Simulation summary

Formula & Space group & System & Theory & Remark & Result \\
\hline
magnesium aluminate spinel & Fd$\bar{3}$m, #227 & Pt$_\text{Mg}$, using elemental reference phases for the atomic chemical potentials & HSE06 hybrid DFT & a hybrid suits this metal reservoir poorly; not checked against measurements & formation energy (charge -1, Fermi level at VBM) 12.86 eV; formation energy (charge -2, Fermi level at VBM) 17.79 eV \\
macedonite (lead titanate) & - & Ba$_\text{Ti}$, dopant-favourable growth limit, (Δμ_Ba, Δμ_Ti) = (-5.7, -8.05) eV with respect to the elements & r2SCAN with HSE06 band edges & not converged with the cell's size; not checked against measurements & formation energy (charge 0, Fermi level at VBM) 4.40 eV; formation energy (charge -2, Fermi level at VBM) 5.44 eV; formation energy ΔE$_f$ with the Fermi level at the center of the bandgap 2.39 eV \\
Al$_4$Sb$_3$As & P$\bar{4}$3m, #215 & Cu$_\text{i}$, ordered alloy, at the chemical-potential limit that minimizes the defect formation energy, μ_Cu = -0.11 eV referenced to the element & r2SCAN+rVV10 with HSE06 band edges & a lower state may be missing; the defect may not keep this charge in a larger cell; not checked against measurements & formation energy (charge +2, Fermi level at VBM) 1.38 eV \\
Al$_8$SbAs$_7$ & F$\bar{4}$3m, #216 & Mn$_\text{i}$, ordered alloy, at the chemical-potential limit that minimizes the defect formation energy, μ_Mn = -0.43 eV referenced to the element & r2SCAN with HSE06 band edges & a lower state may be missing; not checked against measurements & formation energy (charge +2, Fermi level at VBM) 0.04 eV; formation energy (charge +1, Fermi level at VBM) 1.16 eV; formation energy (charge 0, Fermi level at VBM) 2.77 eV; formation energy (charge -1, Fermi level at VBM) 4.80 eV; formation energy ΔE$_f$ with the Fermi level at the center of the bandgap 1.69 eV \\
CaF2 & Fm-3m & Au on Ca's site, in the growth that favours it most, with chemical potentials relative to the elements of 0 eV for Au and -9.34 eV for Ca & r2SCAN with HSE06 band edges & not checked against measurements & formation energy (charge +2, Fermi level at VBM) -2.62 eV; formation energy (charge +1, Fermi level at VBM) -1.50 eV; formation energy (charge 0, Fermi level at VBM) 1.21 eV; formation energy (charge -1, Fermi level at VBM) 5.58 eV; formation energy (charge -2, Fermi level at VBM) 13.10 eV; formation energy ΔE$_f$ with the Fermi level at the center of the bandgap 0.85 eV \\
MgZn3Se4 & P-43m & Fe on Mg's site, an ordered alloy, in the growth that favours it most, with chemical potentials relative to the elements of -0.28 eV for Fe and -2.39 eV for Mg & r2SCAN with HSE06 band edges & not checked against measurements & formation energy (charge +1, Fermi level at VBM) -0.74 eV; formation energy (charge 0, Fermi level at VBM) 0.25 eV; formation energy (charge -1, Fermi level at VBM) 2.84 eV; formation energy ΔE$_f$ with the Fermi level at the center of the bandgap 0.25 eV \\
orthorhombic lead zirconate & - & Zn$_\text{Pb}$, Wyckoff 4g site, 4 O neighbours at a mean 2.50 Å, under the growth conditions most favourable to it, Δμ_Zn = -2.18 eV, Δμ_Pb = -1.39 eV & r2SCAN with HSE06 band edges & not checked against measurements & formation energy (charge 0, Fermi level at VBM) 1.29 eV; formation energy (charge -1, Fermi level at VBM) 4.71 eV; formation energy (charge -2, Fermi level at VBM) 7.76 eV; formation energy ΔE$_f$ with the Fermi level at the center of the bandgap 1.29 eV \\
YAl3N4 & Cm & interstitial K, an ordered alloy, in the growth that favours it most, with chemical potentials relative to the elements of 0 eV for K & r2SCAN with HSE06 band edges & a lower state may be missing; not checked against measurements & formation energy (charge -1, Fermi level at VBM) 8.29 eV; formation energy (charge -2, Fermi level at VBM) 12.26 eV \\
HfZrO4 & P21 & Rh on Hf's site, an ordered alloy, in the growth that favours it most, with chemical potentials relative to the elements of -0.32 eV for Rh and -8.85 eV for Hf & r2SCAN with HSE06 band edges & not converged with the cell's size; not checked against measurements & formation energy (charge +3, Fermi level at VBM) -0.59 eV \\
cuprite cuprous oxide & - & Rh$_\text{Cu}$, dopant-favourable growth limit, (Δμ_Rh, Δμ_Cu) = (-0.08, 0) eV with respect to the elements & r2SCAN with HSE06 band edges & the defect may not keep this charge in a larger cell; not checked against measurements & formation energy (charge +2, Fermi level at VBM) 1.07 eV; formation energy (charge -2, Fermi level at VBM) 5.35 eV \\
rhombohedral lanthanum aluminate & R$\bar{3}$c, #167 & C$_\text{i}$, under the most favourable growth conditions for the dopant, Δμ_C = 0 eV relative to the elemental phase & r2SCAN with HSE06 band edges & a lower state may be missing; an unsure finite-size correction; not checked against measurements & formation energy (charge +4, Fermi level at VBM) -3.34 eV \\
InAl3As4 & P-43m & Zn on Al's site, an ordered alloy, in the growth that favours it most, with chemical potentials relative to the elements of -0.22 eV for Zn and -1.03 eV for Al & r2SCAN with HSE06 band edges & not checked against measurements & formation energy (charge 0, Fermi level at VBM) 0.80 eV; formation energy (charge -1, Fermi level at VBM) 0.95 eV; formation energy ΔE$_f$ with the Fermi level at the center of the bandgap -0.12 eV \\
zinc-blende aluminum phosphide & - & K$_\text{i}$, under the most favourable growth conditions for the dopant, Δμ_K = -0.47 eV relative to the elemental phase & r2SCAN with HSE06 band edges + a hydrogenic model with r2SCAN's band mass & a lower state may be missing; not checked against measurements & formation energy (charge 0, Fermi level at VBM) 4.93 eV \\
rhombohedral barium titanate & R3m, #160 & As$_\text{O}$, using elemental reference phases for the atomic chemical potentials & HSE06 hybrid DFT & an unsure finite-size correction; not checked against measurements & formation energy (charge +7, Fermi level at VBM) -6.11 eV \\
A-lanthanum oxide & - & Ba$_\text{La}$, dopant-favourable growth limit, (Δμ_Ba, Δμ_La) = (-4.49, -7.53) eV with respect to the elements & r2SCAN with HSE06 band edges & the defect may not keep this charge in a larger cell; not checked against measurements & formation energy (charge +3, Fermi level at VBM) 1.11 eV \\